HSE06 on r²SCAN geometries run on a-InGaZnO (In:Ga:Zn = 1:1:2), O atom (bonded to 1 In, 1 Ga and 1 Zn; 3.71 Å from the defect) at interstitial H (charge -1; as a hydroxyl; nearest metals Ga at 2.3 Å, Zn at 2.5 Å, Ga at 2.5 Å, Ga at 2.8 Å and Zn at 3.0 Å) (remark: such values missed their lab check; a learned potential made the glass; metals trap two of the electrons, and in HSE06 such forms are almost never as stable as charge +1; includes a lasting rearrangement of the glass; the sign means little, as η is near 1) finished: ¹⁷O quadrupolar coupling constant C_Q = 5.89 MHz